Simulation summary

We ran GW (G0W0@PBE) on galena (PbS) in Fm-3m (+2% uniaxial strain along [110]) and found that its calculated VBM–CBM gap is 0.48 eV. Experimentally, unstrained PbS (Fm-3m) has a band gap of 0.42 eV (300 K).

When anatase TiO2 in I41/amd is calculated with DFT (PBEsol), the static dielectric constant ε_0 is 48.6. In experiments on TiO2 (I41/amd), the static permittivity is 31 (anatase).